Relaxed structures from a DFT study of atomic I adsorbed on Rh(111) precovered with 9.9 F per nm²

They can include metastable forms and reference structures, such as a clean host or a free molecule. Learned potentials proposed many of the starting structures, and made any amorphous part.

A slab (F10IRh64), relaxed in rev-vdW-DF2 with the first 32 atoms held:
75
Lattice="10.7803 0 0 -5.3901 9.336 0 0 0 22.5" pbc="T T F"
Rh 0 1.556 6
Rh 2.695 1.556 6
Rh 5.39 1.556 6
Rh 8.085 1.556 6
Rh -1.347 3.89 6
Rh 1.347 3.89 6
Rh 4.043 3.89 6
Rh 6.738 3.89 6
Rh -2.695 6.224 6
Rh 0 6.224 6
Rh 2.695 6.224 6
Rh 5.39 6.224 6
Rh -4.043 8.558 6
Rh -1.348 8.558 6
Rh 1.348 8.558 6
Rh 4.043 8.558 6
Rh 1.347 0.778 8.2
Rh 4.043 0.778 8.2
Rh 6.738 0.778 8.2
Rh 9.433 0.778 8.2
Rh 0 3.112 8.2
Rh 2.695 3.112 8.2
Rh 5.39 3.112 8.2
Rh 8.085 3.112 8.2
Rh -1.347 5.446 8.2
Rh 1.347 5.446 8.2
Rh 4.043 5.446 8.2
Rh 6.738 5.446 8.2
Rh -2.695 7.78 8.2
Rh 0 7.78 8.2
Rh 2.695 7.78 8.2
Rh 5.39 7.78 8.2
Rh 5.386 4.667 10.341
Rh 6.736 7.002 10.343
Rh 1.348 2.33 10.357
Rh 4.034 2.349 10.384
Rh 6.752 2.345 10.373
Rh 9.432 2.333 10.362
Rh -0.009 4.674 10.361
Rh 2.694 4.678 10.386
Rh 8.065 4.677 10.416
Rh -1.359 6.992 10.399
Rh 1.363 6.991 10.412
Rh 4.055 6.99 10.391
Rh -2.699 9.323 10.416
Rh 0.005 9.334 10.428
Rh 2.709 9.316 10.415
Rh 5.393 9.32 10.406
Rh 0.003 1.561 12.523
Rh 2.697 1.567 12.543
Rh 5.39 1.587 12.51
Rh 8.099 1.564 12.543
Rh -1.363 3.898 12.537
Rh 1.342 3.89 12.519
Rh 3.996 3.89 12.521
Rh 6.758 3.853 12.539
Rh -2.678 6.198 12.537
Rh -0.01 6.206 12.546
Rh 5.406 6.208 12.491
Rh 2.679 6.155 12.574
Rh -4.065 8.601 12.562
Rh -1.31 8.609 12.57
Rh 1.323 8.592 12.562
Rh 4.076 8.598 12.562
F 5.599 2.889 14.135
F 6.587 5.546 14.114
F -2.628 7.804 14.071
F 2.658 7.781 14.067
F 3.475 5.027 14.217
F 5.394 8.506 14.223
F 0.028 8.979 14.197
F 8.083 1.474 14.47
F 2.75 1.551 14.47
F -0.017 6.207 14.473
I -0.008 3.115 14.646

A slab (F10IRh64), relaxed in rev-vdW-DF2 with the first 32 atoms held:
75
Lattice="10.7803 0 0 -5.3901 9.336 0 0 0 22.5" pbc="T T F"
Rh 0 1.556 6
Rh 2.695 1.556 6
Rh 5.39 1.556 6
Rh 8.085 1.556 6
Rh -1.347 3.89 6
Rh 1.347 3.89 6
Rh 4.043 3.89 6
Rh 6.738 3.89 6
Rh -2.695 6.224 6
Rh 0 6.224 6
Rh 2.695 6.224 6
Rh 5.39 6.224 6
Rh -4.043 8.558 6
Rh -1.348 8.558 6
Rh 1.348 8.558 6
Rh 4.043 8.558 6
Rh 1.347 0.778 8.2
Rh 4.043 0.778 8.2
Rh 6.738 0.778 8.2
Rh 9.433 0.778 8.2
Rh 0 3.112 8.2
Rh 2.695 3.112 8.2
Rh 5.39 3.112 8.2
Rh 8.085 3.112 8.2
Rh -1.347 5.446 8.2
Rh 1.347 5.446 8.2
Rh 4.043 5.446 8.2
Rh 6.738 5.446 8.2
Rh -2.695 7.78 8.2
Rh 0 7.78 8.2
Rh 2.695 7.78 8.2
Rh 5.39 7.78 8.2
Rh 5.386 4.667 10.341
Rh 6.736 7.002 10.343
Rh 1.347 2.33 10.357
Rh 4.034 2.349 10.384
Rh 6.752 2.345 10.372
Rh 9.431 2.332 10.363
Rh -0.009 4.674 10.361
Rh 2.694 4.678 10.386
Rh 8.065 4.677 10.415
Rh -1.36 6.992 10.4
Rh 1.362 6.991 10.412
Rh 4.055 6.99 10.39
Rh -2.699 9.323 10.416
Rh 0.005 9.333 10.428
Rh 2.709 9.315 10.415
Rh 5.392 9.319 10.406
Rh 0.002 1.56 12.523
Rh 2.698 1.567 12.543
Rh 5.39 1.587 12.509
Rh 8.099 1.563 12.544
Rh -1.363 3.897 12.537
Rh 1.342 3.89 12.52
Rh 3.996 3.889 12.521
Rh 6.758 3.853 12.539
Rh -2.678 6.197 12.536
Rh -0.009 6.206 12.546
Rh 5.405 6.207 12.491
Rh 2.679 6.155 12.574
Rh -4.064 8.601 12.562
Rh -1.309 8.609 12.571
Rh 1.323 8.592 12.562
Rh 4.075 8.596 12.563
F 5.598 2.889 14.134
F 6.589 5.548 14.113
F -2.624 7.804 14.07
F 2.661 7.783 14.067
F 3.476 5.029 14.217
F 5.396 8.503 14.222
F 0.03 8.973 14.198
F 2.752 1.55 14.47
F 8.081 1.474 14.471
F -0.015 6.205 14.473
I -0.009 3.113 14.647

A slab (F10IRh64), relaxed in rev-vdW-DF2 with the first 32 atoms held:
75
Lattice="10.7803 0 0 -5.3901 9.336 0 0 0 22.5" pbc="T T F"
Rh 0 1.556 6
Rh 2.695 1.556 6
Rh 5.39 1.556 6
Rh 8.085 1.556 6
Rh -1.347 3.89 6
Rh 1.347 3.89 6
Rh 4.043 3.89 6
Rh 6.738 3.89 6
Rh -2.695 6.224 6
Rh 0 6.224 6
Rh 2.695 6.224 6
Rh 5.39 6.224 6
Rh -4.043 8.558 6
Rh -1.348 8.558 6
Rh 1.348 8.558 6
Rh 4.043 8.558 6
Rh 1.347 0.778 8.2
Rh 4.043 0.778 8.2
Rh 6.738 0.778 8.2
Rh 9.433 0.778 8.2
Rh 0 3.112 8.2
Rh 2.695 3.112 8.2
Rh 5.39 3.112 8.2
Rh 8.085 3.112 8.2
Rh -1.347 5.446 8.2
Rh 1.347 5.446 8.2
Rh 4.043 5.446 8.2
Rh 6.738 5.446 8.2
Rh -2.695 7.78 8.2
Rh 0 7.78 8.2
Rh 2.695 7.78 8.2
Rh 5.39 7.78 8.2
Rh 5.387 4.667 10.342
Rh 4.036 7.002 10.34
Rh 5.381 -0.001 10.425
Rh 1.346 2.331 10.358
Rh 4.026 2.347 10.378
Rh 6.743 2.347 10.385
Rh 9.431 2.331 10.358
Rh -2.698 4.679 10.379
Rh 0.002 4.675 10.362
Rh 2.708 4.676 10.419
Rh -1.372 6.992 10.413
Rh 1.351 6.991 10.4
Rh 6.718 6.99 10.392
Rh -2.711 9.314 10.415
Rh 2.696 9.325 10.416
Rh 5.382 9.318 10.409
Rh -0.004 1.561 12.518
Rh 2.681 1.562 12.539
Rh 5.393 1.589 12.516
Rh 8.086 1.57 12.547
Rh -1.346 3.889 12.511
Rh 1.359 3.898 12.547
Rh 4.019 3.851 12.545
Rh 6.78 3.89 12.515
Rh 0.005 6.204 12.549
Rh 2.667 6.197 12.537
Rh 5.37 6.211 12.49
Rh -2.691 6.152 12.569
Rh -4.079 8.594 12.563
Rh -1.322 8.593 12.567
Rh 1.305 8.611 12.56
Rh 4.059 8.603 12.569
F 5.117 2.865 14.144
F 4.178 5.535 14.108
F -2.667 7.792 14.065
F 2.626 7.793 14.067
F 7.278 5.025 14.215
F 5.395 8.508 14.225
F -0.014 8.97 14.197
F 2.658 1.459 14.466
F 8.008 1.554 14.475
F -0.027 6.205 14.476
I -0.016 3.112 14.646

A slab (F10IRh64), relaxed in rev-vdW-DF2 with the first 32 atoms held:
75
Lattice="10.7803 0 0 -5.3901 9.336 0 0 0 22.5" pbc="T T F"
Rh 0 1.556 6
Rh 2.695 1.556 6
Rh 5.39 1.556 6
Rh 8.085 1.556 6
Rh -1.347 3.89 6
Rh 1.347 3.89 6
Rh 4.043 3.89 6
Rh 6.738 3.89 6
Rh -2.695 6.224 6
Rh 0 6.224 6
Rh 2.695 6.224 6
Rh 5.39 6.224 6
Rh -4.043 8.558 6
Rh -1.348 8.558 6
Rh 1.348 8.558 6
Rh 4.043 8.558 6
Rh 1.347 0.778 8.2
Rh 4.043 0.778 8.2
Rh 6.738 0.778 8.2
Rh 9.433 0.778 8.2
Rh 0 3.112 8.2
Rh 2.695 3.112 8.2
Rh 5.39 3.112 8.2
Rh 8.085 3.112 8.2
Rh -1.347 5.446 8.2
Rh 1.347 5.446 8.2
Rh 4.043 5.446 8.2
Rh 6.738 5.446 8.2
Rh -2.695 7.78 8.2
Rh 0 7.78 8.2
Rh 2.695 7.78 8.2
Rh 5.39 7.78 8.2
Rh -0.004 4.665 10.344
Rh 4.038 7.004 10.338
Rh 6.734 7.003 10.339
Rh 5.388 0.006 10.422
Rh -1.341 2.323 10.393
Rh 1.341 2.323 10.388
Rh 4.029 2.362 10.379
Rh 6.751 2.362 10.38
Rh 2.698 4.677 10.394
Rh 5.387 4.687 10.386
Rh 8.076 4.674 10.396
Rh -1.366 6.995 10.397
Rh 1.359 6.995 10.398
Rh -2.695 9.332 10.416
Rh 2.691 9.334 10.41
Rh 5.388 9.326 10.421
Rh 2.687 1.571 12.541
Rh 5.388 1.587 12.499
Rh 8.095 1.568 12.545
Rh -1.337 3.881 12.532
Rh 1.33 3.882 12.534
Rh 3.998 3.887 12.545
Rh -2.689 6.184 12.539
Rh -0.002 6.214 12.534
Rh 5.386 6.234 12.487
Rh -4.034 8.586 12.532
Rh 4.032 8.589 12.528
Rh 0.002 1.558 12.558
Rh 6.778 3.887 12.555
Rh 2.681 6.181 12.551
Rh -1.309 8.601 12.57
Rh 1.309 8.603 12.561
F 5.401 2.899 14.113
F 5.383 7.641 14.081
F 2.653 7.833 14.085
F -2.668 7.881 14.09
F 3.52 5.108 14.213
F 7.261 5.142 14.212
F 0.007 8.694 14.237
F 2.801 1.625 14.446
F 7.965 1.605 14.449
F -0.005 1.43 14.469
I -0.008 4.674 14.691
